r2SCAN gives monoclinic La8Co4Au in #12 a plasma frequency of 2.14 eV, a rms Fermi velocity of 2.63 ×10⁵ m/s, a resistivity times mean free path of 30.0 ×10⁻¹⁶ Ω m², a lowest plasma frequency of 1.85 eV, a highest plasma frequency of 2.61 eV and a resistivity times mean free path along best axis of 20.6 ×10⁻¹⁶ Ω m². r2SCAN gives tetragonal ThRh2Si2 in #139 a shear modulus of 96.8 GPa, a Young's modulus of 246 GPa, a Poisson ratio of 0.27, a density of 9.62 g/cm³, a hydrostatic bulk modulus of 177 GPa and a universal anisotropy index of 0.30. r2SCAN predicts that trigonal TaNbRu in #156 has a nearest neighbours (Ta–Ru) of 2.72 Å, a nearest neighbours (Nb–Ru) of 2.75 Å and a nearest neighbours (Nb–Nb) of 2.76 Å. r²SCAN+rVV10 gives Sr4Bi2Sb in I-42d a nearest neighbours (Sr–Sb) of 3.34 Å and a nearest neighbours (Sr–Bi) of 3.37 Å.